DFT results

With r2SCAN+D3(BJ), we obtain for Ba₃SiS₃O₂ (Cmm2) a calculated energy band gap of 3.08 eV. With WC, we obtain for Hf at the In position in rocksalt InP (25% Hf) a near-Fermi-level density of states (DOS, window half-width ≈ 0.4 eV) of 0.294 states/eV per atom. Calculations on a (010) slab of Hf₂CoAu (P2₁/m) (8.3 Å film) with r2SCAN yield a γ_surf of 2.06 J/m². With HSE06, we obtain for a neutral missing As atom (site 4 of 5) in B₆As₅Sb (Pm) (48-atom cell) a calculated largest energy gap near the Fermi level of 0.562 eV, a calculated energy gap between occupied and unoccupied states of 0.000 eV, a total spin magnetic moment of the cell of 1 Bohr magnetons and a maximum local spin moment of 0.215 Bohr magnetons. Calculations on Be₂SnSiSb₄ (I4̄) with r2SCAN (remark: doubtful: the gap is so narrow that the bands may be inverted) yield an electron effective mass of 0.25 m₀. With r2SCAN+SOC, we obtain for Sr at the La position (site 1 of 2) in La₃TiPd₁₂ (P4/mmm) (1 in 6) a near-Fermi-level density of states (DOS, window half-width ≈ 0.4 eV) of 0.310 states/eV per atom. With vdW-DF-C09, we obtain for the (001) surface of Pt2Ni (I41/amd) (22.8 Å film) (remark: doubtful: it includes the strain energy of another functional's geometry) a γ_surf of 2.89 J/m². With r2SCAN, we obtain for UNi₄Sn (F4̄3m) a near-Fermi-level density of states (DOS, window half-width ≈ 0.4 eV) of 0.980 states/eV per atom, a degree of spin polarisation around E_F of 66.58 % and a maximum local spin moment of 1.710 Bohr magnetons. Calculations on a (110) slab of Sc₄ZrNi₅ (P4/mmm) (8.8 Å film) with HSE06 yield an electron work function of 3.48 eV. Calculations on the neutral C interstitial in LaRh₆Se₈ (R3̄) (30-atom cell, from the pure elements) with optB88-vdW (remark: doubtful: it includes the strain energy of another functional's geometry) yield an energy of formation of 2.42 eV. Calculations on MgFeNi2C (P4/mmm) with SevenNet-l3i5 (machine-learned potential) yield a mean atomic volume of 11.4 Å3/atom. Calculations on a (101̄0) slab of Cu₂Si (P6̄2m) (9.9 Å film) with LDA yield an electron work function of 5.03 eV. With r2SCAN+SOC, we obtain for Ta2NbWC4 (R3m) (remark: doubtful: it includes the strain energy of another functional's geometry) a heat of formation of -0.48 eV per atom. With LDA, we obtain for a neutral missing La atom (next to 1 As, 2 S and 3 Te) in La₈AsTe₄S₃ (R3̄m) (32-atom cell, from the pure elements) (remark: doubtful: it includes the strain energy of another functional's geometry) an energy of formation of 3.03 eV. With MACE-MPA-0 (machine-learned potential), we obtain for Pt₄SSe₄Te₃ (Pm) (remark: doubtful: it includes the strain energy of another functional's geometry) a heat of formation of -0.36 eV per atom. With PBEsol, we obtain for a (010) slab of Ba₄Sr₂Ca₃ (C2/m) (9.3 Å film) a calculated energy band gap of 0.00 eV. With optPBE-vdW, we obtain for RhNi₄ (I4/mmm) a near-Fermi-level density of states (DOS, window half-width ≈ 0.2 eV) of 1.679 states/eV per atom, a degree of spin polarisation around E_F of -49.96 % and a maximum local spin moment of 0.631 Bohr magnetons. Calculations on a (110) slab of MgNbOsGa (F4̄3m) (11.0 Å film) with HSE06 yield a calculated energy band gap of 0.00 eV. With r2SCAN, we obtain for Cd at the Ag position in AgAl₆ (R3̄m) (1 in 4) an a-axis lattice constant of 2.858 Å, a lattice parameter c of 48.36 Å, a mean distance between the dopant and its 12 nearest neighbours of 2.883 Å and a ΔV_atom/V_atom of 1.062 %. With PBEsol, we obtain for BaLaTe2 (R-3m) (remark: without LO-TO splitting) a top zone-centre optical mode of 141 cm⁻¹. Calculations on As at the S position in CuBSSe (I2₁2₁2₁) (1 in 8) with LDA (remark: doubtful: the moment doesn't fit the electron count, so bands are partly filled on this k-mesh) yield a total spin magnetic moment of the cell of 0.882 Bohr magnetons and a maximum local spin moment of 0.250 Bohr magnetons. With PBEsol, we obtain for a neutral Co-on-Cr antisite in CoCrFeO4 (Imma) (28-atom cell) (remark: not the ground state) a near-Fermi-level density of states (DOS, window half-width ≈ 0.4 eV) of 0.588 states/eV per atom, a degree of spin polarisation around E_F of -51.31 %, a total spin magnetic moment of the cell of 25 Bohr magnetons and a maximum local spin moment of 3.298 Bohr magnetons. Calculations on the (010) surface of Mo6Ag (Fmmm) (8.8 Å film) with r2SCAN yield an electron work function of 4.53 eV. With PBEsol, we obtain for Fe₂PdNi₉ (P4/mmm) a near-Fermi-level density of states (DOS, window half-width ≈ 0.4 eV) of 1.030 states/eV per atom, a degree of spin polarisation around E_F of -52.74 % and a maximum local spin moment of 2.838 Bohr magnetons.